Computed values

compound  space group  case  method  remark  result
amorphous InGaZnO_x (In/Ga/Zn molar ratio 3/2/1)  -  O atom (of those within 4 Å) whose 1s level changes most at an O vacancy (charge +2)  r²SCAN with a full core hole  such values missed their lab check; a learned potential made the glass; some sites aren't minima in HSE06; some sites include a lasting rearrangement of the glass  O K-edge absorption centroid shift relative to the same atom without the defect, averaged over 36 sites -0.07 eV; first-moment (centroid) shift ΔE of the O K-edge absorption versus the same atom in the defect-free host, lowest of 36 sites -0.53 eV; shift of the intensity-weighted mean energy of the oxygen K-edge absorption from the same atom's defect-free value, maximum over 36 sites 0.42 eV; 1σ(ΔE$_{centroid}$) for O K-edge absorption over 36 sites 0.21 eV; O K-edge absorption centroid shift relative to the same atom without the defect, averaged over the 4 sites coordinated by 2 In and 1 Ga -0.01 eV; shift of the O K-edge absorption centroid relative to the same atom without the defect, mean over the 5 sites bonded to 2 In, 1 Ga and 1 Zn -0.09 eV
pristine (101) facet of anatase TiO$_{2}$  -  C atom (in C9H21O3Ti; bonded to H, O and 2 C; C-O 1.45 Å, C-C 1.51 to 1.52 Å; one of 2 alike) of the adsorbed product of the step Ti(OiPr)4 → Ti(OiPr)3* + OiPr*, adsorbed at a surface density of 0.86 × 10¹⁴ per cm²  r²SCAN on r²SCAN+rVV10 geometries  the product may have lower forms  atoms-in-molecules (AIM) charge on C in the ground state 0.49 e; net Bader charge of the core-ionized carbon atom, core-hole charge included -0.58 e; adsorbate Bader electron gain in the core-hole state (overstates charge transfer) 0.19
initially clean Al(111) with 14.5 F atoms added per nm²  -  recoil ejection of AlF from the surface, kick along the outward normal to the group AlF as a whole, which has 1 Al-Al and 4 Al-F bonds to the surface and whose Al lies 1.46 Å below the highest atom, 0.83 nm² cell at 0 K, one trajectory after a recoil of 8.315 eV, the departing fragment being the kicked atoms with any ligands that hung on them, less any that have broken away  r²SCAN molecular dynamics  -  backward pull on the departing fragment at 9 fs 5.29 eV/Å; backward pull on the departing fragment at 20.97 fs 5.16 eV/Å; backward pull on the departing fragment at 34.83 fs 2.20 eV/Å; backward pull on the departing fragment at 55.68 fs 1.09 eV/Å; backward pull on the departing fragment at 79.76 fs 0.58 eV/Å; backward pull on the departing fragment at 105.59 fs -0.07 eV/Å
ordered Mg$_{0.75}$Cd$_{0.25}$Te  #215  B incorporated on the Te sublattice, chemically ordered alloy  DD-RSH-CAM  spin-orbit coupling matters here, and is left out; a charge may not be stable  (4+/3+) thermodynamic transition level above the valence band edge 0.37 eV; (4+/3+) thermodynamic transition level below the conduction band edge 2.98 eV